Simulation summary

DFT (LDA) gives PbTaNO2 (space group #123) (in the unit cell of BaTaNO2) an elastic tensor component C33 of 419.8 GPa, an elastic tensor component C44 of 94.46 GPa, a Poisson's ratio νH in the Hill approximation of 0.266, a polycrystalline P-wave velocity of 5.572 km s⁻¹, a polycrystalline shear wave velocity of 3.147 km s⁻¹ and a θD^el of 439.4 K.

DFT-PBEsol gives Ni2Co3In3 (space group P-62m) an average volume per atom of 14.6 Å^3/atom.